Calculated properties

At the PBEsol on HSE06 geometries level, the complex formed by substitutional tungsten on the hafnium site and substitutional tin on the hafnium site in m-HfO2 (Q = 0, S = 1, ~C1) shows a total net spin on hafnium atoms of 0.11 electrons, a total net spin on oxygen atoms of 0.51 electrons, a total net spin on tin atoms of 0.03 electrons and a total net spin on tungsten atoms of 1.35 electrons.
According to HSE06, the complex formed by a native oxygen interstitial and substitutional silicon on the hafnium site in ordered Hf0.5Zr0.5O2 (space group Pc) (polar orthorhombic, layer-by-layer Hf/Zr ordering on (001), defect charge +1, total spin 1/2, defect point group ≈ C1) (remark: this charge is never the stable one) has a total net spin on hafnium atoms of 0.01 electrons, a total net spin on oxygen atoms of 1.00 electrons, a total net spin on silicon atoms of -0.01 electrons and a total net spin on zirconium atoms of 0.00 electrons.